First-principles data

| Compound | Symmetry | Functional | Computed VBM–CBM gap [eV] |
|---|---|---|---|
| orthorhombic GeMn₅Si₂ | #38 | r2SCAN+rVV10 | 0.00 |